orthorhombic AlIn<sub>2</sub>Cd<sub>3</sub> [Cmmm], -3.6% biaxial strain parallel to (001) / PET-MAD-S 1.6 (machine-learned potential) / volume: 22.4 Å³/atom
rhombohedral BiInRb<sub>2</sub>Br<sub>6</sub> [R3] / DFT-LDA / volume: 36.7 Å³/atom